Computed values

Q: What does WC give for Co₆BSiGe (space group #174) (spins ferromagnetic)?
A: The net magnetic moment μ is 0.48 μB per atom.

Task: estimate the PBEsol+DMFT result for CuV₂Si₂ (space group #127).
Answer: maximum PM-phase persistent d-shell moment 0.521 μB, maximum equal-time d-shell moment 1.949 μB and effective mass enhancement 1.448